Simulation summary

r2SCAN gives SrAgBi (P63/mmc, #194) an elastic shear modulus of 25 GPa and a Young's modulus of elasticity of 63 GPa.